First-principles data

| Crystal | System | Functional | Remark | In 1s binding energy shift in the initial-state approximation, relative to the In mean in the pristine film [eV] | Initial-state contribution to the In 1s binding energy shift, referenced to the same atom with no defect present [eV] |
|---|---|---|---|---|---|
| amorphous InGaZnO4 (cooled at 3 K/ps) | In atom (bonded to 6 O; 3.91 Å from the defect) at interstitial H (charge +1; as a hydroxyl; nearest metals Zn at 2.4 Å, In at 2.7 Å, Zn at 2.9 Å, Ga at 3.0 Å and Zn at 3.0 Å) | DFT (r2SCAN) | not checked against measurements; a learned potential made the glass; includes a lasting rearrangement of the glass; without the cell's charged background, about 0.2 eV higher per unit of positive charge; with the core hole its sign may differ | -0.49 | 0.01 |